First-principles data

Formula, Symmetry, System, Functional, Remark, Extrinsic diffusion activation energy (fixed vacancy concentration) [eV]
OsAl, No. 221, "vacancy-mediated migration of calcium, on Os's site, paired with a vacancy of Os", r²SCAN, this method missed its lab check; an upper bound, 2.46